Q: What does r2SCAN+U shifted to the HSE06 gap give for KU3O9 (Cmmm)?
A: The refractive index na at 589 nm is 2.09, the n (E ∥ b, λ = 589 nm) is 2.10 and the real part of the refractive index for E ∥ c at 589 nm is 2.16.